Calculated properties

Formula	Space group	Method	Remark	Harmonic mean of the directional hole effective masses [mₑ]
triclinic GaYSc6N8	P-1, No. 2	LDA	doubtful: the gap is so narrow that the bands may be inverted	0.360
monoclinic AlYSc2Si4O14	C2, No. 5	r2SCAN	doubtful	2.831